DFT results

According to r²SCAN+rVV10 with HSE06 band edges, Fm-3m LiCl(100)/I-42d CuBS₂(101) has a valence offset (film less substrate) of -3.71 eV and a conduction offset (film less substrate) of 1.45 eV.
According to r²SCAN+rVV10 with HSE06 band edges, Fm-3m LiBr(100)/P2₁/m HfSe₃(001) has a valence offset (film less substrate) of -1.29 eV and a conduction offset (film less substrate) of 4.01 eV.
At the r²SCAN+rVV10 with HSE06 band edges level, Cmcm InBr(010)/Pnma GeS(100) shows a valence offset (film less substrate) of 0.737 eV and a conduction offset (film less substrate) of 0.355 eV.
According to r²SCAN+rVV10 with HSE06 band edges, C2/m Ga2O3(100) on C2/c CaGa4O7(100) has a valence offset (film less substrate) of -0.765 eV and a conduction offset (film less substrate) of -1.08 eV.